First-principles data

compound, space group, case, theory, remark, result
alpha-aluminium oxide, R3̄c, "iron interstitial (Feᵢ), lowest-energy structure taken separately for each charge", DFT-r2SCAN, the spin is unsure; not checked against measurements, "(2+/+) double donor level above the valence band 4.10 eV; pressure dependence of the (+2/+1) level above E_V, d(E_T − E_V)/dP 9 meV/GPa; pressure coefficient of E_C − ε(+2/+1) 41 meV/GPa"
hafnium dioxide, Pca2₁, "aluminum atom occupying a hafnium lattice site (Al_Hf), spin magnetic moments of 2 and 1 μB in charge states +1 and 0, respectively", DD-r²SCAN, the same atoms are lower as another defect; the host itself traps this carrier about as well, (+/0) donor level above the valence band 0.93 eV; (+/0) donor level below the conduction band 5.95 eV
"SiO₂(101) (α-cristobalite, 4.9 single silanols/nm²)", -, "band of the rock of CH3 bonded to Si (the highest in wavenumber of 3 such; 3 modes per cell) at the reacting site before the step O-SiMe3* + SiCl4 → O-SiCl3* + SiMe3Cl (earlier: SiMe3(NMe2) binds at O-H and loses NMe2 as HNMe2), simulation cell of 1.6 nm²", DFT-PBEsol, "not checked against measurements; rough, from few k-points", per-cell infrared absorption intensity summed over x and y in the surface plane 370 km/mol
beta-silicon nitride, P6₃/m, "defect pair of an oxygen atom occupying a nitrogen lattice site and a nitrogen vacancy (O_N–V_N), first N site 3-coordinate by Si, mean 1.73 Å, second N site 3-coordinate by Si, mean 1.74 Å, spin-only moments 0 μB (charge +2) and 1 μB (charge +1), charge +1 in a higher-lying local minimum", DD-r²SCAN, "one charge is never the lowest (negative U); the pair isn't bound at some charges; from an extrapolated curve; such barriers missed their lab check, and real ones can be far lower", "electron capture barrier E_b (classical, CCD, initial charge state q = +2) 1.88 eV"
dimerized Ge(100)-(2×1) with one terminal Ge-F bond per dimer atom, -, "etch step (*Ge)2(*GeF)GeF + HF(g) → (*Ge)2GeF2 + *GeHF (HF breaking the Ge-Ge dimer bond), in-plane cell area of 1.28 nm²", HSE06-D3(BJ)//r²SCAN+rVV10 with a ωB97M-V cluster correction, r2SCAN+rVV10 missed its lab check on barriers, forward barrier from the adsorbed state 1.42 eV
clean (001)-oriented monoclinic ZrO₂ surface, -, "surface O atom (bonded to 2 Zr, and to Mo of the adsorbate; 0.4 Å above the adsorbate-free surface's top heavy atom; one of 2 alike) beside reacted MoO2Cl2 (split into ClMoO2 (on O and Zr) and Cl (on Zr)), coverage 0.93 × 10¹⁴ cm⁻²", HSE06 ΔSCF on r²SCAN+rVV10 geometries, "its lab check passed, but had no case like this; the surface is metastable, as it has a lower form; other products may be lower", binding energy E_b of the oxygen 1s level with respect to the vacuum level of the surface without adsorbates (calibrated to one measured line) 536.00 eV; O 1s BE shift from the substrate signal 0.32 eV
amorphous In-Ga-O with In:Ga = 1:2, -, "H atom (neighbours Ga at 1.70 Å (which has 4 O), In at 1.83 Å (4 O); nearest O at 2.25 and 2.50 Å) at an O vacancy with one H 2.4 Å away (charge 0; as H on metal; the missing O was bonded to 2 In and 1 Ga; the metals nearest to the vacant site are Ga at 1.7 Å, In at 2.0 Å, In at 2.6 Å, In at 3.1 Å and Ga at 3.5 Å)", DFT-r2SCAN, a learned potential made the glass; this form is never the stable one in HSE06, s contribution to the local spin moment in the PAW sphere 0.006 electrons
pristine GaN(101̄0), -, "ordered monolayer of the carboxylic acid C13H23F3O2 (R-COOH → RCOO* + H*, R = 12,12,12-trifluorododecyl, H* on a surface anion)", rev-vdW-DF2, "not checked against measurements; a small difference, which magnifies errors", differential reaction energy per molecule from 2.43 to 3.04 molecules/nm² (negative = favorable) -4.6 eV; differential reaction energy per molecule from 3.04 to 4.06 molecules/nm² (negative = favorable) -3.0 eV
bilayer of H-MoSTe (Te-Mo-S from the bottom) on MoSe2 sliding from AbA BcB to AbA CaC stacking, -, "site order bottom to top, uppercase = anion, coherently strained layers", DFT (LDA), not checked against measurements; the LDA lacks long-range dispersion, interlayer binding energy per unit area in the AbA CaC configuration 13.54 meV/Å^2
silicon, -, "defect pair of a substitutional tin dopant and the carbon interstitial (Sn_Si–Cᵢ), spin magnetic moments of 1 and 0 μB in charge states +1 and 0, respectively", DFT-HSE06, -, (+/0) donor level above the valence band 0.32 eV; (+/0) donor level below the conduction band 0.82 eV
"bond-breaking step CH₃CH₂I* → CH₂CH₂I* + H* on fluorine-precovered molybdenum (110), 10.7 F nm⁻²", -, A = 1.12 nm², optB88-vdW//rev-vdW-DF2, "not checked against measurements; the layer rearranges into a higher form than its reference, and a lower one may exist; an adsorbed state may be short-lived; the layer has a lower arrangement that the search missed", ΔE of reaction with adsorbates at infinite separation 0.00 eV